| Compound | Case | Functional | Remark | ΔE_B(Zn 1s, initial state) with respect to the pristine-film Zn average [eV] | Initial-state Zn 1s core-level binding energy shift relative to the same atom in the defect-free structure [eV] |
|---|---|---|---|---|---|
| InGaZnO4 (amorphous, low density, 4.75 g/cm³) | Zn atom (bonded to 4 O; 3.59 Å from the defect) at an O vacancy (charge 0; the missing O was bonded to 3 In and 1 Ga; nearest metals In at 1.6 Å, In at 2.2 Å, In at 2.5 Å, Ga at 2.6 Å and Zn at 3.4 Å) | DFT-r2SCAN | not checked against measurements; a learned potential made the glass; with the core hole its sign may differ | 0.13 | -0.01 |
| In-Ga-Zn oxide (amorphous, 5:1:6 metal atomic ratio) | Zn atom (neighbours O at 1.94, 1.97, 1.97 and 2.10 Å; nearest metal In at 3.05 Å; 2.45 Å from the defect) at interstitial H (charge +1; as a hydroxyl; nearest metals Zn at 2.3 Å, Zn at 2.5 Å, In at 2.5 Å, In at 2.7 Å and In at 2.9 Å) | DFT-r2SCAN | not checked against measurements; a learned potential made the glass; without the cell's charged background, about 0.2 eV higher per unit of positive charge; with the core hole its sign may differ | 0.55 | 0.36 |
| amorphous ternary oxide containing indium and zinc in a mole ratio of 5 to 1 | Zn atom (bonded to 4 O; 3.73 Å from the defect) at an O vacancy holding two H (charge 0; as two H on metals; the missing O was bonded to 3 In; nearest metals In at 2.0 Å, In at 2.1 Å, In at 2.3 Å, In at 2.8 Å and In at 3.3 Å) | DFT-r2SCAN | not checked against measurements; a learned potential made the glass; with the core hole its sign may differ | 0.08 | 0.06 |
| In-Ga-Zn oxide (amorphous, 1:3:6 metal atomic ratio) | Zn atom (neighbours O at 1.88, 1.93, 2.01 and 2.03 Å; nearest metal Zn at 3.03 Å; 2.42 Å from the defect) at interstitial H (charge +1; as a hydroxyl; nearest metals Ga at 2.4 Å, Zn at 2.4 Å, Zn at 2.6 Å, Ga at 3.2 Å and Zn at 3.4 Å) | DFT-r2SCAN | not checked against measurements; a learned potential made the glass; without the cell's charged background, about 0.2 eV higher per unit of positive charge; with the core hole its sign may differ | 0.19 | 0.41 |